compound; space group; system; functional; result
LiBO2; I-42d; gap: G0W0; the Bethe-Salpeter equation (on r²SCAN's bands); "Eb^BSE (lowest singlet exciton) 0.669 eV; first bright exciton energy above S1 568 meV; ΔEST 73.1 meV"
Ba3 Cl1 Na1 S3; R3m; -; the Bethe-Salpeter equation (on r²SCAN's bands); "Eb^BSE (lowest singlet exciton) 0.465 eV; first bright exciton energy above S1 5 meV; total oscillator strength f_tot of the first bright exciton 0.18 per nm³; oscillator strength of the first bright exciton along its strongest polarization direction 0.3 per nm³; ΔEST 41.2 meV"